## OH-terminated α-cristobalite SiO2(101) bearing 4.9 single Si–OH groups per square nanometer, C atom (in C7H19HfN2O; bonded to 3 H and N; 3.1 Å above the adsorbate-free surface's top heavy atom) of the adsorbed product of the step O-Hf(NEtMe)3* + MeOH → O-Hf(NEtMe)2(OMe)* + HNEtMe (earlier: Hf(NEtMe)4 binds at O-H and loses NEtMe as HNEtMe), 0.61 nm⁻² coverage
HSE06 ΔSCF on r2SCAN+rVV10 geometries results
remark: its lab check passed, but had no case like this; the product may have lower forms
C 1s BE (vs. E_vac of the adsorbate-free surface, one-point calibration to experiment): 291.12 eV

## InGaZnO4 with an amorphous structure, Zn atom (bonded to 4 O; to 5 O without the defect; 2.35 Å from the defect) at an O vacancy (charge +2; the missing O was bonded to 1 In and 2 Zn; nearest metals In at 2.2 Å, Zn at 2.4 Å, Zn at 2.5 Å, Ga at 2.7 Å and Ga at 2.8 Å)
LAK on r2SCAN geometries results
remark: such values missed their lab check; a learned potential made the glass
⁶⁷Zn C_Q: -16.6 MHz

## molybdenum (Mo) (Im-3m), silver as a solute on the (110) face, surface: vicinal (5 4 -1) (no reconstruction), step-edge direction: [1-11], terrace width: 11.5 Å, coverage: 1 Ag per 8.1 Å of step, Ag site: terrace adatom
PBEsol results
height relative to the unrelaxed terrace: 2.07 angstrom
shortest Ag-Mo interatomic distance: 2.71 angstrom

## Si(111):H with one H per top Si, etch step (*Si)SiCl3 + HCl(g) → *SiH + SiCl4(g) (HCl breaking the last Si-Si back bond; once the site has reacted with 2 HCl), 1.15 nm² surface cell
r2SCAN+rVV10 results
remark: other bonds change too; the product probably lies well above its usual form
product-state length of the new Si-H bond: 1.51 angstrom

## gas-phase dissociative ionization e⁻ + ZnEt2(thf) → ZnEt2⁺ + THF + 2 e⁻, thf: tetrahydrofuran
r2SCAN-D4//ωB97X-D3(BJ) results
remark: not checked against measurements
thermochemical threshold at 0 K: 8.14 eV

## the gas-phase reaction PH2(NiPr2) → PH2(NHiPr) + propene
transition-state theory on r2SCAN-D4//PBE0-D3(BJ) results
remark: not checked against measurements
decadic logarithm of k∞ in s⁻¹ at a temperature of 200 °C: -15.8
decadic logarithm of k∞ in s⁻¹ at a temperature of 300 °C: -10.6
decadic logarithm of k∞ in s⁻¹ at a temperature of 400 °C: -7.0

## wurtzite gallium(III) nitride, V_Ga-B_Ga pair, charge 0, spin 3/2, about C1 symmetry, nucleus: Ga with 4 N at 1.93 to 1.99 Å, 1.99 Å from the atom with the most spin
r2SCAN on HSE06 geometries results
e²qQ/h for ⁶⁹Ga: 15.5 MHz
local spin population from Voronoi analysis: -0.009 electrons

## monoclinic hafnium dioxide, Pb_Hf, lowest-energy structure taken separately for each charge
r2SCAN results
remark: not checked against measurements
charge-state transition level (−2/0) referenced to the VBM: 2.46 eV
pressure dependence of the (0/-2) level above EV, d(ET − EV)/dP: 40 meV/GPa
rate of change with pressure of EC − ET for the (0/-2) level: -34 meV/GPa